DFT results

| crystal | system | functional | remark | atomic s spin population ρs in the PAW sphere [electrons] | p contribution to the atom's net spin in its projector augmented-wave (PAW) sphere [electrons] | local d spin magnetization in the PAW sphere [electrons] |
|---|---|---|---|---|---|---|
| amorphous InGaZnO4 | Ga atom (neighbours O at 1.84, 1.84 and 1.85 Å; nearest metal Ga at 2.98 Å; 1.76 Å from the defect) with the most spin in its sphere at an O vacancy (charge +1; the missing O was bonded to 2 Ga and 1 Zn; nearest metals Ga at 1.8 Å, Ga at 1.8 Å, Zn at 2.4 Å, Ga at 3.9 Å and In at 3.9 Å) | r²SCAN | a learned potential made the glass; this form is never the stable one in HSE06 | 0.045 | 0.076 | 0.012 |
| amorphous indium gallium oxide with an atomic In:Ga ratio of 1:2 | Ga atom (neighbours O at 1.82, 1.82 and 1.88 Å; nearest metal In at 3.01 Å; 1.71 Å from the defect) with the most spin in its sphere at an O vacancy (charge +1; the missing O was bonded to 2 In and 2 Ga; nearest metals Ga at 1.7 Å, In at 2.0 Å, In at 2.4 Å, Ga at 2.5 Å and Ga at 3.4 Å) | r²SCAN | a learned potential made the glass; this form is never the stable one in HSE06 | 0.058 | 0.093 | 0.011 |